r2SCAN meta-GGA predicts that IrBe2Al (No. 216) has a heat of formation of -0.35 eV atom⁻¹.

r2SCAN+rVV10 predicts that 4H-NbSe2 has a heat of formation of -1.01 eV atom⁻¹.

HSE06 hybrid DFT gives calcium-ferrite-type CaGa2O4 (Pnma) a heat of formation of -2.28 eV atom⁻¹.

r2SCAN+rVV10 gives C8P4N12S8 (No. 2) a heat of formation of 0.07 eV atom⁻¹.

r2SCAN meta-GGA predicts that Ba2C3 (No. 12) has a heat of formation of -0.13 eV atom⁻¹.

r2SCAN meta-GGA gives LaHfF7 (No. 14) a heat of formation of -4.25 eV atom⁻¹.

r2SCAN+rVV10 predicts that NaLi3TiTeSe3 (No. 62) has a heat of formation of -1.27 eV atom⁻¹.

r2SCAN+U gives brannerite-type MgV2O6 (C2/m) a heat of formation of -2.54 eV atom⁻¹. In the lab, MgV2O6 (C2/m) shows a formation enthalpy of -526.19 kcal/mol (298 K).

r2SCAN+rVV10 predicts that Cs3TaTe4 (No. 62) has a heat of formation of -1.04 eV atom⁻¹.

r2SCAN+U gives LaBiO3 (P4/nmm) a heat of formation of -2.57 eV atom⁻¹.

r2SCAN meta-GGA gives Mg7Al22O40 (C2) a heat of formation of -3.24 eV atom⁻¹.

HSE06 hybrid DFT gives LiCaZnAlO4 (No. 82) a heat of formation of -2.51 eV atom⁻¹.